DFT results

1. CoPd2H2 [I4/mmm]: DFT-PBE volume per atom 9.8 Å³ per atom
2. RbCuCoF6 [Cc], element: Co: r²SCAN+U+V (U and V by linear response) largest magnetic moment on any atom calculated with r2SCAN+U+V 3.12 Bohr magnetons
3. orthorhombic Ca2Ge: r²SCAN+rVV10 calculated density 3.08 g cm⁻³, signed distance to the hull of all other phases (positive above) -75 meV atom⁻¹, cohesive energy per atom 3.56 eV atom⁻¹
4. ZnAlAsTe [Pmn21]: r²SCANh formation energy -0.60 eV atom⁻¹